Computed values

[rev-vdW-DF2] HCOO on Cp-precovered Rh(211) (1.7 Cp/nm²), 1.78 nm² surface supercell (remark: this method missed its lab check on clean surfaces; the search may have missed a lower arrangement of the layer): E_f [H₂O(g)/CH₄(g)/H₂(g) reference] = 0.64 eV
[r2SCAN] O interstitial in amorphous InGaZnO₄ (cooling rate 270 K/ps), at a site where it rests at charge 0 as a peroxide ion, with O bonded to In at 2.15 Å, In at 2.21 Å, Zn at 2.36 Å, and O bonded to Zn at 1.99 Å, Zn at 2.12 Å, Fermi level at the conduction band minimum, against ½O2 (remark: a learned potential made the glass; not checked against measurements, and a related check on crystals missed; a single hole may be bound too weakly; one site in one model; a lower form of another sort isn't counted): defect formation energy E^f[X^q] for q = -1 = -0.02 eV
[HISS] interstitial oxygen in amorphous indium gallium zinc oxide (In:Ga:Zn = 2:1:2), where the defect of charge 0 is a peroxide species, first O coordinated to Ga at 1.88 Å and In at 2.24 Å, second to In at 2.19 and 2.24 Å, E_F at the bottom of the conduction band, with respect to 1/2 O₂ (remark: a learned potential made the glass; not checked against measurements, and a related check on crystals missed; one site in one model): defect formation energy E^f[X^q] for q = 0 = 0.79 eV
[RPBE//rev-vdW-DF2] MoH on (110)-oriented tetragonal MoSi₂ with a mixed Mo/Si terminating layer (remark: the same calculation in rev-vdW-DF2 missed its lab check): formation energy with respect to solid Mo and gas-phase H₂ = 1.38 eV